Calculated properties

amorphous form of InGaZnO$_{4}$, O atom (bonded to 1 In, 2 Ga and 1 Zn; 2.49 Å from the defect) at an O vacancy with one H 4.1 Å away (charge -1; as H on metal; the missing O was bonded to 2 Ga and 1 Zn; the metals nearest to the vacant site are In at 2.0 Å, In at 2.1 Å, In at 2.4 Å, Ga at 2.8 Å and Ga at 3.5 Å); LAK on r²SCAN geometries (remark: such values missed their lab check; a learned potential made the glass; it may ionize in a larger cell; metals trap two of the electrons, and in HSE06 such forms are almost never as stable as charge +1); oxygen-17 quadrupolar coupling C_Q: 1.54 MHz